DFT results

gas-phase reaction Mo(EtCp)(CO)2(NO) + NH3 → Mo(NH2)(CO)2(NO) + EtCpH / ωB97M-V//PBE0-D3(BJ) (remark: not checked against measurements) / reaction enthalpy at 298 K: 214.6 kJ mol⁻¹ / Gibbs free energy of reaction at 298 K and 1 bar: 198 kJ mol⁻¹ / Gibbs free energy of reaction at 500 K and 1 bar: 185 kJ mol⁻¹ / Gibbs free energy of reaction at 700 K and 1 bar: 172 kJ mol⁻¹
gas-phase reaction HfCpCl3 + B(OH)(OSiH3)2 → Hf(OB(OSiH3)2)CpCl2 + HCl, second reactant: a molecular model of boron's hydroxyl; surface modeled: silica / PBE0-D3(BJ)//ωB97X-D3(BJ) (remark: not checked against measurements) / enthalpy of reaction at 298 K: 15.3 kJ mol⁻¹
the gas-phase reaction Si(CH3)2(N(CH3)2)2 + Si(OH)(OSiH3)3 → Si(CH3)2(N(CH3)2)(OSi(OSiH3)3) + HN(CH3)2, second reactant: a molecular model of a lone silanol; surface modeled: silica / PW6B95-D3(BJ)//ωB97X-D3(BJ) (remark: not checked against measurements) / enthalpy of reaction at 298 K: -89.8 kJ mol⁻¹
the gas-phase reaction WOI2 → WI2 + O / CCSD(T)//PBE0-D3(BJ) (remark: not checked against measurements) / reaction enthalpy at 298 K: 737.7 kJ mol⁻¹
gas-phase reaction Co(Me-amd)2 → Co(Me-amd)(CH3) + CH3NCNCH3, Me-amd: N,N'-dimethylacetamidinate / optB88-vdW//PBE0-D3(BJ) (remark: not checked against measurements; a ground state's spin is unsure) / reaction enthalpy at 298 K: 210.1 kJ mol⁻¹
gas-phase reaction Si(CH3)2(N(CH3)2)2 + SiF(OSiH3)3 → SiF(CH3)2(N(CH3)2) + Si(OSiH3)3(N(CH3)2), second reactant: a molecular model of a fluoride; surface modeled: silica / PW6B95-D3(BJ)//ωB97X-D3(BJ) (remark: not checked against measurements) / enthalpy of reaction at 298 K: -16.4 kJ mol⁻¹
gas-phase ligand exchange WOCl4 + Al(N(CH3)2)3 → WO(N(CH3)2)Cl3 + Al(N(CH3)2)2Cl / PBE0-D3(BJ)//ωB97X-D3(BJ) (remark: not checked against measurements) / enthalpy of reaction at 298 K: -108.9 kJ mol⁻¹
the gas-phase ligand exchange MoCl4 + SiH2Cl2 → MoHCl3 + SiHCl3 / CCSD(T)//ωB97X-D3(BJ) (remark: not checked against measurements) / enthalpy of reaction at 298 K: 8.8 kJ mol⁻¹